Computed values

zinc-blende indium phosphide, (P<sub>In</sub> + Cd<sub>In</sub>) complex, charge -1, atom: P with 3 In at 2.52 to 2.53 Å, 2.3 Å from the defect
functional: r²SCAN
ground-state Bader charge of P: -0.74 e
shift in the QTAIM atomic charge of P from its value in the defect-free crystal: 0.08 e